{"compound": "Janus monolayer SnSiSe2 of SnS type with Si–Se in the top sublayer and Sn–Se in the bottom sublayer", "system": "relaxed from a polar start", "method": "DFT-PBEsol", "remark": "not checked against measurements; another form is lower than the polar one", "effective charge per metal atom averaged over the polar displacement [e]": 5.2}
{"compound": "SnS-type Pb2SeTe monolayer, PbSe side up and PbTe side down", "system": "relaxed from a polar start", "method": "DFT-PBEsol", "remark": "not checked against measurements", "effective charge per metal atom averaged over the polar displacement [e]": 5.0}